| crystal | symmetry | system | theory | remark | result |
|---|---|---|---|---|---|
| vanadium tin selenide (VSnSe4) | C2/m | two-dimensional crystal, 2 layers | PBE+D3(BJ) | - | mean density of states in a window of roughly ±0.2 eV centred on E_F 0.482 states/eV per atom; spin polarization near the Fermi level 53.63 %; largest atomic spin magnetic moment 0.978 Bohr magnetons |
| SrIn2 intermetallic | P63/mmc | - | RPBE+D3 | - | mean density of states in a window of roughly ±0.2 eV centred on E_F 0.137 states/eV per atom |
| BaSr4 intermetallic | R-3m | - | DFT-r2SCAN | - | mean density of states in a window of roughly ±0.2 eV centred on E_F 1.312 states/eV per atom |
| AuAgSn2 intermetallic | - | (10-10) slab, about 7 Å thick, with Pb for the outermost Sn | DFT (LDA) | - | mean density of states in a window of roughly ±0.2 eV centred on E_F 0.598 states/eV per atom |
| WSi2 | - | (110) film, about 11 Å thick | DFT-PBE | - | mean density of states in a window of roughly ±0.2 eV centred on E_F 0.474 states/eV per atom |
| indium monobismuthide | P4/nmm | - | revPBE | doubtful | mean density of states in a window of roughly ±0.2 eV centred on E_F 0.278 states/eV per atom |
| tantalum niobium carbide (TaNb2C3) | I4/mmm | (0 0 1) surface plane, 13.4 Å film | DFT-PBE | - | mean density of states in a window of roughly ±0.2 eV centred on E_F 0.320 states/eV per atom |
| TiTaRu2 intermetallic | P4/mmm | (1 1 0) surface plane, 4.3 Å film | DFT (LDA) | doubtful | mean density of states in a window of roughly ±0.2 eV centred on E_F 0.809 states/eV per atom |
| C3Ge4Si | P3m1 | (11-20) surface plane, 8.4 Å film | DFT-PBEsol | - | mean density of states in a window of roughly ±0.2 eV centred on E_F 0.292 states/eV per atom |
| NiAgIn | P3m1 | - | DFT-r2SCAN | - | mean density of states in a window of roughly ±0.2 eV centred on E_F 0.467 states/eV per atom |
| BaHfZn2 | P4/mmm | (110) surface, 7.5 Å film | DFT-PBE | - | mean density of states in a window of roughly ±0.2 eV centred on E_F 1.011 states/eV per atom |
| cerium iridium phosphide (CeIr2P2) | P4/nmm | - | rev-vdW-DF2 | - | mean density of states in a window of roughly ±0.2 eV centred on E_F 0.856 states/eV per atom |
| IrV intermetallic | - | (110) slab, about 8 Å thick | DFT-PBEsol | - | mean density of states in a window of roughly ±0.2 eV centred on E_F 1.312 states/eV per atom |
| tantalum molybdenum silicide (Ta2MoSi6) | C222 | - | DFT-PBE | - | mean density of states in a window of roughly ±0.2 eV centred on E_F 0.308 states/eV per atom |
| ZrWGe2Si2 | Amm2 | (010) surface, 4.8 Å film | r²SCAN+D3(BJ) | - | mean density of states in a window of roughly ±0.2 eV centred on E_F 0.619 states/eV per atom |
| RuIrCo intermetallic | P3m1 | (11-20) surface plane, 3.9 Å film | DFT (LDA) | doubtful | mean density of states in a window of roughly ±0.2 eV centred on E_F 1.590 states/eV per atom |